Computed values

[r²SCAN] InCr3S5 (C2/m): Curie Weiss temperature = 28 K
[r²SCAN] La8GaAl7O24 (Pm-3m): gap slope with pressure = 10.2 meV/GPa, calculated gap slope with log volume = -2.14 eV, hydrostatic bulk modulus = 211 GPa
[r²SCAN] CuSn4S8 (F-43m): elastic constant (C11) = 78.4 GPa, elastic constant (C12) = 47.6 GPa, elastic constant (C44) = 38.2 GPa
[r²SCAN] La2Zn2Sn3 (Cmcm): interband ε2 (0.5 eV) = 66, interband ε2 (0.75 eV) = 51, interband ε2 (1 eV) = 38, interband ε2 (1.25 eV) = 28, interband ε2 (1.5 eV) = 24, interband ε2 (2 eV) = 25
[r²SCAN] RbGa3 (I-4m2): distance to the next valence band = 0.39 eV
[r²SCAN] ZrTi3Nb3 (P2_1/m): nearest neighbours (Nb–Nb) = 2.67 Å, nearest neighbours (Ti–Nb) = 2.70 Å, nearest neighbours (Zr–Nb) = 2.88 Å
[r²SCAN] TiCu2Si2 (I4/mmm): states at the Fermi level = 0.22 per eV per atom
[r²SCAN+rVV10] elpasolite cesium sodium lanthanum bromide (Fm-3m): highest NQR line (Br) = 14.2 MHz
[r²SCAN+SOC] Na3Cr3SnSe8 (R-3m): magnetic anisotropy constant = -0.096 MJ/m³, magnetic anisotropy energy = -0.067 meV per magnetic atom, spin magnetisation = 0.31 T
[r²SCAN] strontium sulphate (SrSO4) (Pnma): formation energy = -2.4 eV/atom [experiment: formation enthalpy -345.3 kcal/mol (celestite, 298 K)]
[r²SCAN] La2Ir3ZnAs4 (P-4m2): reflectance (450 nm) = 41 %, reflectance (550 nm) = 40 %, reflectance (633 nm) = 43 %, reflectance (650 nm) = 43 %
[r²SCAN] Zr6MoIr5 (Cmmm): interband ε2 (3 eV) = 18, interband ε2 (5 eV) = 13
[r²SCAN+rVV10] Ac2ONI (I-4m2): field gradient Vzz (N) = 0.45 ×10²¹ V/m², field gradient's asymmetry (N) = 0.00, quadrupole coupling size (N) = 0.223 MHz, highest NQR line (N) = 0.167 MHz, field gradient Vzz (I) = -4.28 ×10²¹ V/m², field gradient's asymmetry (I) = 0.00
[r²SCAN] Pd6Bi2Te (Immm): interband ε2 (0.5 eV) = 87, interband ε2 (0.75 eV) = 50, interband ε2 (1 eV) = 29, interband ε2 (1.25 eV) = 17, interband ε2 (1.5 eV) = 15, interband ε2 (2 eV) = 16
[r²SCAN+rVV10] Y3Se (P-6m2): mean Bader charge (Y) = 0.57 e, mean Bader charge (Se) = -1.55 e
[r²SCAN] ScCu5Ga2 (P4/mmm): reflectance (450 nm) = 47 %, reflectance (550 nm) = 50 %, reflectance (633 nm) = 57 %, reflectance (650 nm) = 60 %